Simulation summary

DFT (r2SCAN) predicts that La₂MnPt₃As₄ in P4̄m2 (ferromagnetic (001) planes stacked antiferromagnetically) has a lattice constant a of 4.447 Å, a lattice constant c of 10.07 Å, a density of 10.16 g/cm³ and a mean distance to the nearest neighbour of 2.689 Å.
PET-OMat-S (machine-learned potential) predicts that IrPd₂ in Pnma (remark: without LO-TO splitting) has a top optical phonon of 215 cm⁻¹.
DFT-PBEsol gives FeNiAu₂ in P4mm an energy of formation of 0.06 eV per atom.
DFT-PBEsol gives AlW₃ in Immm a density of states within about 0.2 eV of the Fermi level of 0.654 states/eV per atom and a mean Fermi velocity of 4.095 10⁵ m/s.
DFT-PBEsol gives Cd₃HfRh₈ in P3m1 (using the Mg₃HfRh₈ cell parameters) a density of states within about 0.4 eV of the Fermi level of 0.752 states/eV per atom.
HSE06+BSE gives Mg₂Ta₂O₇ in C2/m (-1.5% strain applied along the [100] axis) a binding energy of the lowest direct exciton of 1.153 eV, an energy of the lowest bright exciton of 4.401 eV, an onset of strong absorption (10 per μm) of 4.519 eV, a reflectance at 589 nm of 10.79 % and a refractive index at 589 nm of 1.978.
MACE-MPA-0 (machine-learned potential) gives a 2D sheet of CoCrS₂Br₂ (uniaxial strain of +2% parallel to the shortest primitive vector, no Poisson relaxation) an energy relative to the unstrained cell of 2.761 meV/atom and a uniaxial stress, positive in tension of 1.677 N/m.
PBEsol+DMFT predicts that Ru₁₃Ir₃ in P4/mmm has a calculated band gap of 0.00 eV.
MACE-MPA-0 (machine-learned potential) gives Al₅PAs₄ in Imm2 a volume of 22.8 Å³ per atom.
hybrid DFT (HSE06) gives GeZrO3 in Pm-3m a volume of 13.7 Å³ per atom.
DFT-PBEsol gives CrNi₆Sn in P4/mmm (+2% axial strain along [001] at fixed cross-section) a mean distance to the nearest neighbour of 2.486 Å, a shortest distance from Ni to its first shell of neighbours of 2.468 Å and a longest distance from Ni to its first shell of neighbours of 2.654 Å.
hybrid DFT (HSE06) gives WPtNi₂Al₄ in R3m a volume of 13.3 Å³ per atom.